Computed values

rev-vdW-DF2 gives an ordered monolayer of the carboxylic acid C7H6O2 (R-COOH → RCOO* + H*, R = phenyl, H* on a surface anion) on pristine (001) facet of monoclinic-phase ZrO<sub>2</sub> (1-molecule cell, 3.73 molecules/nm²) (remark: this kind of calculation missed its lab check; includes a rearrangement of the surface) a monolayer thickness d between the uppermost atoms of the uncoated substrate and of the molecules, neglecting H of 4.8 Å.

rev-vdW-DF2 predicts that an ordered monolayer of the alcohol C8H18O (R-OH → RO* + ½ H2, R = octyl) on clean TiN(100) (2-molecule cell, 3.2 molecules/nm²) (remark: this kind of calculation missed its lab check) has a monolayer thickness d between the uppermost atoms of the uncoated substrate and of the molecules, neglecting H of 7.9 Å.

rev-vdW-DF2 gives an ordered monolayer of the phosphonic acid C18H39O3P (R-PO(OH)2 → RPO3H* + ½ H2, R = octadecyl) on clean ZrN(100) (1-molecule cell, 4.77 molecules/nm²) (remark: this kind of calculation missed its lab check) a monolayer thickness d between the uppermost atoms of the uncoated substrate and of the molecules, neglecting H of 23.7 Å.

rev-vdW-DF2 gives an ordered monolayer of the thiol C6H5F9S (R-SH → RS* + H*, R = 1H,1H,2H,2H-perfluorohexyl, H* on a surface anion) on bare wurtzite ZnO(10-10) (2.98 molecules per nm², 1 per cell) (remark: this kind of calculation missed its lab check) a monolayer thickness d between the uppermost atoms of the uncoated substrate and of the molecules, neglecting H of 8.2 Å.

rev-vdW-DF2 gives an ordered monolayer of the amine C4H11N (R-NH2 → RNH2*, R = butyl) on bare α-Al2O3(1-102) (2.74 molecules per nm², 2 per cell) (remark: this kind of calculation missed its lab check) a monolayer thickness d between the uppermost atoms of the uncoated substrate and of the molecules, neglecting H of 3.6 Å.

rev-vdW-DF2 gives an ordered monolayer of the carboxylic acid C12H24O3 (R-COOH → RCOO* + ½ H2, R = 11-hydroxyundecyl) on bare RuAl(110) (3.19 molecules per nm², 2 per cell) (remark: this kind of calculation missed its lab check; r2SCAN+rVV10's magnetism here may be an artefact) a monolayer thickness d between the uppermost atoms of the uncoated substrate and of the molecules, neglecting H of 10.8 Å.

rev-vdW-DF2 gives an ordered monolayer of the silanetriol C11H27NO3Si (O-H* + R-Si(OH)3 → O-Si(OH)2R* + H2O, R = 11-aminoundecyl) on β-Si<sub>3</sub>N<sub>4</sub>(0001) terminated with 6.0 OH nm⁻² and 6.0 NH nm⁻² (1-molecule cell, 2 molecules/nm²) (remark: this kind of calculation missed its lab check; the silanes aren't cross-linked) a monolayer thickness d between the uppermost atoms of the uncoated substrate and of the molecules, neglecting H of 7.2 Å.

rev-vdW-DF2 predicts that an ordered monolayer of the thiol C18H38S (R-SH → RS* + H*, R = octadecyl, H* on a surface anion) on clean rutile GeO<sub>2</sub>(110) (1-molecule cell, 2.8 molecules/nm²) (remark: this kind of calculation missed its lab check; sensitive to the slab's thickness) has a monolayer thickness d between the uppermost atoms of the uncoated substrate and of the molecules, neglecting H of 12.1 Å.

rev-vdW-DF2 predicts that an ordered monolayer of the amine C12H27N (R-NH2 → RNH2*, R = dodecyl) on bare CoSi2(111), ending in a Si-Co-Si trilayer (2-molecule cell, 4.1 molecules/nm²) (remark: this kind of calculation missed its lab check; not every molecule is bonded to the surface) has a monolayer thickness d between the uppermost atoms of the uncoated substrate and of the molecules, neglecting H of 13.7 Å.